Calculated properties

Crystal	Symmetry	Theory	D(E) averaged from about 0.2 eV below to about 0.2 eV above E_F [states/eV per atom]	Degree of spin polarisation around E_F [%]	Highest spin magnetic moment among all atomic sites [μ_B]
TaMnPb2Si2	C2/m, monoclinic	optB88-vdW	0.613	-26.47	3.434